1. InYO3 in R32, rhombohedral, constrained to the YScO3 lattice: HSE06 computed lowest direct band-gap energy E_dir 4.575 eV
2. ordered NaBr0.75Cl0.25 in Pm-3m, cubic, pressure: 1.5 GPa: PBEsol computed lowest direct band-gap energy E_dir 4.430 eV
3. ZrGePbO6 in P2: HSE06@PBE computed lowest direct band-gap energy E_dir 3.876 eV
4. Cd2Mg2S3Se in Pmm2: B3LYP computed lowest direct band-gap energy E_dir 3.198 eV
5. tetragonal TiBaO3: PBEsol computed lowest direct band-gap energy E_dir 2.247 eV; vs lab value: smallest direct gap = 3.13 eV (tetragonal, single crystal, 298 K, from k^2 extrapolation, optical absorption edge)
6. SnZrPb2Se6 in Cm, monoclinic: r²SCAN computed lowest direct band-gap energy E_dir 1.201 eV
7. ordered CaBr1.5I0.5 in P-6m2, hexagonal, constrained to the Cd2Br3I lattice: PBE computed lowest direct band-gap energy E_dir 3.558 eV
8. Cu2InAlTe4 in I-4: revPBE computed lowest direct band-gap energy E_dir 0.680 eV
9. WTe2, two-dimensional (2D) nanosheet, in-plane strain: +1%, biaxial: HSE06@PBE computed lowest direct band-gap energy E_dir 1.510 eV
10. Li6MgCl8 in Fm-3m: PBE+D3 computed lowest direct band-gap energy E_dir 6.408 eV
11. Sc2Ti2O7 in C2/m, +1.5% biaxial strain in the (010) plane: PBE computed lowest direct band-gap energy E_dir 3.797 eV
12. tetragonal TiPbO3, biaxially strained by +2% in the (110) plane: HSE06 computed lowest direct band-gap energy E_dir 4.014 eV